DFT results

r²SCAN run on monoclinic Ca3NbO5 (P21) finished: formation energy from the elements = -3.10 eV atom⁻¹
r²SCAN run on monoclinic Fe2Ru2CuGa7 (C2) finished: formation energy from the elements = -0.12 eV atom⁻¹
r²SCAN run on tetragonal Th4C5 (I-42d) finished: formation energy from the elements = -0.30 eV atom⁻¹
r²SCAN run on Mn3Fe4Co (I4/mmm) finished: formation energy from the elements = 0.07 eV atom⁻¹
r²SCAN+U run on Mn2WO4 (P21/c) finished: formation energy from the elements = -1.95 eV atom⁻¹
r²SCAN run on tetragonal MoFe3Al6Si2 (P4/nmm) finished: formation energy from the elements = -0.28 eV atom⁻¹
r²SCAN+U+rVV10 run on orthorhombic GaSnF7 (C2221) finished: formation energy from the elements = -2.75 eV atom⁻¹
r²SCAN+U run on tetragonal SrLaFeReO6 (P4/mmm) finished: formation energy from the elements = -2.59 eV atom⁻¹
r²SCAN run on monoclinic Pb7C2 (P21/m) finished: formation energy from the elements = 0.04 eV atom⁻¹
r²SCAN run on monoclinic La3Si3Sb (P2/m) finished: formation energy from the elements = -0.90 eV atom⁻¹
r²SCAN run on rhombohedral Ba4Ru3O12 (R-3m) finished: formation energy from the elements = -2.06 eV atom⁻¹
r²SCAN run on Ho2Mn2Fe2Si2BC (C2/m) finished: formation energy from the elements = -0.46 eV atom⁻¹
r²SCAN run on orthorhombic SrNdCo3 (Cmc21) finished: formation energy from the elements = 0.14 eV atom⁻¹
r²SCAN run on K4Ag6BaF24 (I4) finished: formation energy from the elements = -1.94 eV atom⁻¹
r²SCAN+rVV10 run on monoclinic CaCO3·5H2O (Cc) finished: formation energy from the elements = -1.40 eV atom⁻¹
r²SCAN run on monoclinic AlBN2 (Pm) finished: formation energy from the elements = -1.12 eV atom⁻¹
r²SCAN run on hexagonal Ti6Fe7Zn5 (P63/mmc) finished: formation energy from the elements = -0.23 eV atom⁻¹
r²SCAN+rVV10 run on Hf3BN5 (P21/c) finished: formation energy from the elements = -1.76 eV atom⁻¹
r²SCAN run on hexagonal ordered Cd0.75Zn0.25Cr2S4 (P63mc) finished: formation energy from the elements = -1.00 eV atom⁻¹
r²SCAN+rVV10 run on monoclinic Mn2VTe5 (C2/m) finished: formation energy from the elements = -0.48 eV atom⁻¹
r²SCAN+rVV10 run on trigonal In2Ge2Te5 (P312) finished: formation energy from the elements = -0.20 eV atom⁻¹
r²SCAN+U run on orthorhombic Co2MnSiO6 (Cmcm) finished: formation energy from the elements = -1.96 eV atom⁻¹
r²SCAN run on GaO (P63/mmc) finished: formation energy from the elements = -1.61 eV atom⁻¹
r²SCAN+rVV10 run on Tl2Se (P63/mmc) finished: formation energy from the elements = -0.39 eV atom⁻¹ [experimental value: Tl2Se (tetragonal, P4/n): formation enthalpy = -93.3 kJ/mol, or -0.322 eV/atom (298 K)]
r²SCAN+U+rVV10 run on NiNbF8 (P21212) finished: formation energy from the elements = -2.71 eV atom⁻¹
r²SCAN+U run on monoclinic NiCr3O6 (C2/m) finished: formation energy from the elements = -1.95 eV atom⁻¹
r²SCAN run on orthorhombic AuSi (Cmcm), without spin polarization finished: formation energy from the elements = 0.07 eV atom⁻¹
r²SCAN+rVV10 run on monoclinic Ge3S5 (C2/c) finished: formation energy from the elements = -0.35 eV atom⁻¹
r²SCAN+D4 run on rhombohedral GeBi2Po2Te2 (R-3m) finished: formation energy from the elements = -0.12 eV atom⁻¹
r²SCAN+rVV10 run on orthorhombic Cu6InP3 (Pmm2) finished: formation energy from the elements = -0.11 eV atom⁻¹
r²SCAN+rVV10 run on triclinic Pd2Ir2S5 (P1) finished: formation energy from the elements = -0.40 eV atom⁻¹
r²SCAN run on triclinic YNbO3 (P1) finished: formation energy from the elements = -3.31 eV atom⁻¹